First-principles data

(10-14)-oriented rhombohedral LaCrO<sub>3</sub> surface, O-terminated, with LaCrO beneath by r²SCAN+U -> Cr magnetic moment (topmost sites, within atomic spheres) 2.27 Bohr magnetons
BaCu2O2 (space group I41/amd), interstitial Ba by HSE06 (remark: further charges may be stable) -> E(2+/+) - E<sub>VBM</sub> 2.49 eV, E<sub>CBM</sub> - E(2+/+) 0.09 eV, E(+/0) - E<sub>VBM</sub> 2.56 eV, E<sub>CBM</sub> - E(+/0) 0.02 eV